Simulation summary

PBEsol on r2SCAN+rVV10 geometries gives a free-standing (011) film of 10 cation layers cut from polar orthorhombic (Pca21) ZrO2 (polar axis c, bare) (remark: not checked against measurements; it may have no barrier to the lower form; only metastable) a ΔE_vac (P+ surface minus P− surface) of -1.73 eV.